a-SiO2 slab with 4.1 surface OH per nm², reaction [C4H9O3P]H* + RuO4 → [C4H9O3P]ORuO2(OH)* at a full inhibitor layer of butylphosphonic acid (bound by BuPO3H2 + OH* → PC4H10O3* + H2O; 3.4 per nm²), less one molecule per cell,, 1.45 nm² cell by r2SCAN+rVV10 (remark: one patch of a glass that a learned potential made; the slab has a lower form) => atoms-in-molecules (AIM) charge of the reacting C atom at the transition state -0.79 e, atoms-in-molecules (AIM) charge of the reacting H atom at the transition state 0.44 e
bare TiN(100), reaction AlMe3 → C3H8Al* + H* (by C-H scission, on the surface's metal atoms; AlMe3 = trimethylaluminium), 1.16 nm² cell by r2SCAN+rVV10 => atoms-in-molecules (AIM) charge of the reacting C atom at the transition state -1.05 e, atoms-in-molecules (AIM) charge of the reacting H atom at the transition state -0.27 e
Ru(0001) (clean surface), reaction HfCp(OMe)3 → C8H13HfO3* + H* (by C-H scission; HfCp(OMe)3 = (cyclopentadienyl)trimethoxohafnium) at a full inhibitor layer of butanethiol (bound by BuSH → C4H9S* + ½ H2; 5.7 per nm²), less one molecule per cell,, 1.57 nm² cell by r2SCAN+rVV10 (remark: an unconfirmed saddle) => atoms-in-molecules (AIM) charge of the reacting C atom at the transition state 0.37 e, atoms-in-molecules (AIM) charge of the reacting H atom at the transition state -0.07 e
Cu(111) (clean surface), reaction SiPh(OMe)3 → C9H13O3Si* + H* (by C-H scission; SiPh(OMe)3 = trimethoxy(phenyl)silane), 1.48 nm² cell by r2SCAN+rVV10 => atoms-in-molecules (AIM) charge of the reacting C atom at the transition state 0.33 e, atoms-in-molecules (AIM) charge of the reacting H atom at the transition state -0.10 e
W(110) (clean surface), reaction Ru(tmm)(CO)3 → C7H5O3Ru* + H* (by C-H scission; Ru(tmm)(CO)3 = tricarbonyl(trimethylenemethane)ruthenium) at a full inhibitor layer of ethanol (bound by EtOH → C2H5O* + ½ H2; 6.7 per nm²), less one molecule per cell,, 1.48 nm² cell by r2SCAN+rVV10 (remark: other bonds change too; the inhibitors move aside, over an unknown barrier; the reference layer relaxed to a lower form) => atoms-in-molecules (AIM) charge of the reacting C atom at the transition state -0.80 e, atoms-in-molecules (AIM) charge of the reacting H atom at the transition state -0.14 e
otherwise H-covered 4H-SiC(11-20), reaction SiH3* → SiH2* + H* (decomposition of an adsorbed fragment; the group's H moves to a surface C atom that is bonded to its site) at two bonded surface atoms (Si-SiH3 and bare C), 1.07 nm² cell by r2SCAN+rVV10 => Bader partial charge of the reacting carbon atom at the transition state -2.29 e, Bader partial charge of the reacting silicon atom at the transition state 1.53 e, Bader partial charge of the reacting hydrogen atom at the transition state -0.28 e